Sc2O2S (space group P63/mmc) by r2SCAN => net magnetic moment μ 0.00 μB per atom
CsNbBAsO6 (space group Pna21) by HSE06 => computed minimum vertical gap between the valence and conduction bands 4.28 eV, computed E_gap with SO coupling 4.27 eV
TaFeAs (space group F-43m) by r2SCAN => net magnetic moment μ 0.00 μB per atom
ZnV2O6 (space group Cmce) by r2SCAN => mass density 4.17 g/cc, ΔE vs. competing phases 10 meV per atom, cohesive energy 5.42 eV per atom; vs measured: ZnV2O6 (C2): density 4350 kg/m³
UN (space group R-3m), (01-12) surface, slab: large by the study of adsorption in BEEF-vdW (on RPBE's structures) => σ_BEEF-vdW(ΔE_ads(H)) 0.16 eV, σ_BEEF-vdW(ΔE_ads(N)) 0.16 eV, Bayesian error estimate (BEEF-vdW) for the difference in hydrogen and nitrogen adsorption energies 0.21 eV
CaGaSbO (space group R3m) by r²SCAN+rVV10 => computed energy gap 1.24 eV
LuCuSe2 (space group Pnma) by DD-RSH-CAM with spin-orbit coupling => computed energy gap 2.43 eV
BaB2S (space group P4/nmm) by r²SCAN+rVV10 => bulk modulus 67 GPa
KZr2NiIr3PdAl2SbAs (space group R3m), interstitial He by r2SCAN (remark: in a cell of 36 atoms) => binding energy of an extra helium atom to the host lattice -0.31 eV, volume change on inserting one He atom 4.0 Å3
Hf2Ti6C3N4 (space group P4332) by r2SCAN => bulk modulus 229 GPa
TlErZnS3 (space group Cmcm) by an optimally tuned hybrid (PBE-based) (remark: 4f levels left out) => computed lowest direct band gap minus fundamental band gap from the optimally tuned hybrid 0.15 eV, tuned short-range exact-exchange mixing parameter 30.1 %, ⟨r²⟩ − ⟨r⟩² of the Wannier function used for tuning 2.51 Å²
Sc6Ta3C8 (space group P-31m), (2-1-12) facet by r2SCAN => vacuum work function 3.85 eV
Ba2Sc8Mg6Zr8PdC11 (space group R-3m) by r2SCAN => surface energy of the most stable facet and termination 0.42 J/m^2, work function of the most stable termination of the lowest-energy surface 2.29 eV
Cr3Si-type Ta3Si by r2SCAN => E_f -0.30 eV per atom; vs measured: Ta3Si (P42/n): formation enthalpy -154 kJ/mol (298 K)
KNaMgSnSe4 (space group P-42c) by r²SCAN+rVV10 => cell volume per atom 25.9 Å³ per atom
LiAcMg7Zn15N16 (space group P3m1) by r²SCANh => computed energy gap 1.30 eV
Hf15MoC16 (space group R-3m) by r2SCAN => net magnetic moment μ 0.00 μB per atom
Ir11Pt2CdSn12Bi2 (space group P-3m1) by r2SCAN => Wulff-averaged surface energy 0.65 J/m^2, fractional area of the dominant set of symmetry-equivalent faces on the Wulff polyhedron 61 %, flatness of the Wulff construction 2.8, equilibrium crystal shape (ECS) elongation 1, Wadell sphericity of the Wulff polyhedron 0.73, 5 nm particle formation energy -0.106 eV per atom
Cu2ReCl6 (space group R-3) by r²SCAN+rVV10 => mass density 4.58 g/cc, ΔE vs. competing phases 27 meV per atom, cohesive energy 3.48 eV per atom
RhPd2Al2Bi (space group P4/nmm) by PBEsol => cell volume per atom 16.8 Å³ per atom
PbHg6Cd11Se6S12 (space group P1) by r²SCAN+rVV10 => cell volume per atom 26.7 Å³ per atom
Co7Al3 (space group C2/m) by r2SCAN => r.m.s. velocity on the Fermi surface 5.06 10⁵ m/s, a-axis plasma frequency 5.22 eV, plasma frequency along the b axis 5.92 eV, intraband plasma frequency for c-axis polarisation 5.12 eV
Al4SbSiTe3 (space group C2/m) by HSE06 => computed minimum vertical gap between the valence and conduction bands 1.47 eV, computed E_gap with SO coupling 1.24 eV
KLa5Th2O2 (space group C2/m) by r²SCAN+rVV10 => E_f -1.07 eV per atom